Within PBEsol+D3, Al$_2$SnTe [I$\bar{4}$2d] is found to have a formation enthalpy of -0.1 eV per atom. Within HSE06, Cd5S2Se3 [R3m] (+1% biaxial strain in the (0001) plane, other dimensions held) is found to have a calculated band gap E$_g$ of 1.5 eV. Y$_2$CuAl [Fm$\bar{3}$m] was studied in LDA, where its mean density of states in a window of roughly ±0.2 eV centred on E$_F$ equals 0.952 states/eV per atom, its average Fermi velocity equals 2.336 10⁵ m/s, its G$_H$ equals 31.57 GPa, its Young's modulus E in the Hill approximation equals 83.12 GPa, its c$_{11}$ equals 100.9 GPa and its c$_{12}$ equals 62.88 GPa. Within CAM-B3LYP, CaTlO$_6$I [P312] (lattice parameters set to BaTlO$_6$I values) is found to have a calculated band gap E$_g$ of 5.7 eV. Within LDA, Hf$_3$InN$_4$ [Pm$\bar{3}$m] is found to have a formation enthalpy of -1.6 eV per atom. Within r²SCAN, ordered Hg$_{0.25}$Zn$_{0.75}$Se$_{0.5}$Te$_{0.5}$ [P3m1] (ε_[11$\bar{2}$0] = +1.5%, uniaxial) is found to have a wavenumber of the lowest-lying optical phonon at the Brillouin zone centre (negative if imaginary) of 21.06 cm⁻¹. Within vdW-DF2, Mg$_2$PbGeP$_2$As$_2$ [C2] is found to have a G$_H$ of 22.77 GPa, a Young's modulus E in the Hill approximation of 58.02 GPa, an ω$_{max}$(Γ) of the simulation cell of 322.1 cm⁻¹, a Hill-averaged Poisson ratio of 0.274, a v$_L$ (polycrystal) of 4.268 km/s and a S-wave velocity of the polycrystalline material of 2.381 km/s. CdTiTeO$_6$ [P312] was studied in MS0, where its atomic volume equals 13 Å3/atom.